Simulation summary

MgCdZnSe3 in P3m1 was studied in DFT-PBE, where its volume equals 27 Å³ per atom.